First-principles data

compound  space group  theory  magnetic moment per atom [μB per atom]
Mn2FeRuO6  R3  r2SCAN+U  0.20